1. amorphous InGaZnO4 with 6.9 OH per nm², surface Zn atom (bonded to 4 O; 2.6 Å below the adsorbate-free surface's top heavy atom) beside intact adsorbed ZnCl2, coverage 0.86 per nm²: r²SCAN+rVV10 (remark: one small patch, and a learned potential made the glass; the surface is metastable, as it has a lower form; a bond of the surface opens) shortest Zn–O bond length 1.90 Å, longest Zn–O bond length 2.04 Å